{"formula": "gas-phase dissociative ionization e⁻ + MoO2EtCl → MoO2Cl + C2H5⁺ + 2 e⁻", "xc": "r²SCAN-D4//ωB97X-D3(BJ)", "remark": "not checked against measurements", "thermodynamic threshold (T = 0 K) [eV]": 11.06}
{"formula": "gaseous SrCp⁺", "case": "singlet, cation of: (cyclopentadienyl)strontium", "xc": "ωB97X-D3(BJ)", "Hirshfeld charge q(Sr) [e]": 1.20, "cyclopentadienyl Hirshfeld charge q(Cp) [e]": -0.19}
{"formula": "SiPh(OMe)3 adsorbed on bare W(110)", "case": "adsorbed as the whole molecule, 0.67 per square nanometre", "xc": "vdW-DF2", "shortest C_ads–W_surf bond distance [Å]": 2.31}
{"formula": "AlAs", "case": "B replacing Al, charge state q = 0", "xc": "HSE", "B self-force constant (same in all directions) [eV/Å²]": 10.3}
{"formula": "the reaction CH3C(C)(CH3)NH2* → CH3C(CH3)NH2* + C* on Rh(111)", "xc": "r²SCAN+rVV10//rev-vdW-DF2", "remark": "not checked against measurements; the slab's lower magnetic state isn't used", "reaction energy E_rxn, non-interacting separate adsorbates [eV]": 0.17}
{"formula": "ionization equilibrium WO(O₂)(OH)₂(H₂O)₂ ⇄ H⁺ + WO₂(O₂)(OH)⁻ + 2 H₂O in aqueous medium", "case": "ligand, in any protonation state: peroxide", "xc": "PBE0-D3(BJ)/SMD//B3LYP-D4 with no outer waters and a literature proton hydration energy", "remark": "the same calculation in ωB97M-V/SMD missed its lab check; the method's mean absolute error on like measurements is 4.1 log units", "acid ionization constant (pK_a) at 25 °C": -2.0}
{"formula": "gas-phase dissociation iPrNH2⁺ → (CH3)2CNH2 + H⁺", "case": "parent molecule: isopropylamine", "xc": "ωB97M-V//ωB97X-D3(BJ)", "remark": "not checked against measurements", "reaction energy for dissociation at 0 K [eV]": 8.63}
{"formula": "aqueous cleavage of the Si-O bond of Si(OPO(OH)2)(OSiH3)2-OSiH3 (a cluster model of SiO2) by HF", "case": "3 additional explicit H₂O, etchant at 1 mol L⁻¹, associative reaction path", "xc": "ωB97M-V/SMD//B3LYP-D4", "remark": "this method missed its lab check", "free energy of the product complex with respect to the isolated reactants at 25 °C [kJ/mol]": -11.4}
{"formula": "amorphous Ga-Zn oxide (Ga:Zn = 1:5)", "case": "O atom (bonded to 4 Zn; 3.21 Å from the defect) at interstitial H (charge -1; as a hydroxyl; nearest metals Zn at 2.5 Å, Zn at 2.5 Å, Zn at 2.6 Å, Zn at 2.6 Å and Zn at 3.1 Å)", "xc": "HSE06 on r²SCAN geometries", "remark": "such values missed their lab check; a learned potential made the glass; metals trap two of the electrons, and in HSE06 such forms are almost never as stable as charge +1; includes a lasting rearrangement of the glass", "¹⁷O quadrupolar coupling constant C_Q [MHz]": 2.67}
{"formula": "tetragonal CaRh₂Si₂", "sg": "I4/mmm", "case": "r2SCAN lattice parameters and atomic positions", "xc": "GGA-PBEsol", "Fermi velocity averaged over the Fermi surface [×10⁵ m/s]": 6.68}
{"formula": "reaction Al(CH3CH(CH2)CH3)3* → Al(CH3CH(CH2)CH3)2* + CH3CH(CH2)CH3* on Al-terminated θ-CuAl2(001) precovered with 1.1 acac per nm²", "case": "1.83 nm² cell, acac: acetylacetonate", "xc": "optB88-vdW//rev-vdW-DF2", "remark": "the same calculation in rev-vdW-DF2 missed its lab check on clean surfaces' barriers; the barrier may be too high, as the path starts above the reactants' lowest state; the layer rearranges into a higher form than its reference, and a lower one may exist", "apparent activation energy relative to the gas-phase reactant [eV]": -1.30}
{"formula": "(0001)-oriented wurtzite Al₀.₆₇Sc₀.₃₃N between shorted (111)-oriented aluminum electrodes", "case": "8 cation planes thick, ordered alloy with zigzag chains of the rarer cation, fcc Al strained to fit the film, abrupt single-domain model, with 1 N removed and 1 O added for each outermost cation at its top interface, polarized toward the top interface, at the interface that the polarization points away from", "xc": "r²SCAN+rVV10", "remark": "not checked against measurements; an electrode reconstructed", "interface distance d from the film's terminal cations to the electrode's first atomic layer [Å]": 2.56, "rumpling of the electrode's first atomic plane [Å]": 0.89, "area-normalized Bader charge of the adjacent half-electrode [e/nm²]": 5.21, "average atoms-in-molecules (AIM) charge q(N) of the film's outermost nitrogen [e]": -2.29, "max. height of film N above the film's terminating cation layer [Å]": 0.54}
{"formula": "oxygen vacancy near the a-Al₂O₃/a-InGa₃Zn₂O₈ interface", "case": "0.8 Å into the amorphous InGa3Zn2O8 from interface 2, total charge +2, reaction: H in the O vacancy + H on a nearby anion → the vacancy + H2", "xc": "HSE", "remark": "one path at one site in one model; not checked against measurements", "ETS − EFS [eV]": 1.20}
{"formula": "two-atom system of uncharged Mg and S in free space", "case": "ΔE = E_pair − ΣE_atom, lowest electronic state identified", "xc": "scalar-relativistic PBE0", "remark": "not checked against measurements", "potential energy of interaction with the atoms 0.125 Å apart [eV]": 9826.6, "potential energy of interaction with the atoms 0.15 Å apart [eV]": 7229.8, "potential energy of interaction with the atoms 0.2 Å apart [eV]": 4235.1, "potential energy of interaction with the atoms 0.25 Å apart [eV]": 2660.9, "potential energy of interaction with the atoms 0.3 Å apart [eV]": 1777.6, "potential energy of interaction with the atoms 0.35 Å apart [eV]": 1255.5}
{"formula": "4H-SiC", "case": "As replacing Si next to a C vacancy, at h-C and h-Si lattice sites, total magnetization 0 μB for q = +1 and 1 μB for q = 0", "xc": "DD-r²SCAN", "remark": "the carrier changes its orbital on the way; such barriers missed their lab check, and real ones can be far lower", "Marcus barrier for electron capture in charge state +1 [eV]": 0.26, "non-radiative hole-capture barrier by Marcus theory, starting from charge state 0 [eV]": 1.04}
{"formula": "silylation channel of the gas-phase AlH(CH₃)₂ + Si₂Cl₆ reaction leading to Al(SiCl₃)(CH₃)₂ + SiHCl₃", "xc": "PW6B95-D3(BJ)//ωB97X-D3(BJ)", "remark": "not checked against measurements", "H(products) − H(reactants) at 298 K [kJ/mol]": -18.6}